First-principles data

r²SCAN+rVV10 gives a surface Si atom (bonded to 3 Si, and to Cl of the adsorbate; 1.6 Å below the adsorbate-free surface's top heavy atom) beside reacted HfCl4 (split into Cl3FHf (with F from the slab, on F) and Cl (on Si)) on F-capped Si(111) with F bonded 1:1 to the top-layer Si atoms (adsorbed at an areal density of 0.87/nm²) (remark: an idealized termination; other products may be lower) a shortest bond length Si-Si of 2.33 Å, a longest bond length Si-Si of 2.36 Å and a bond length Si-Cl (to the adsorbate) of 2.08 Å.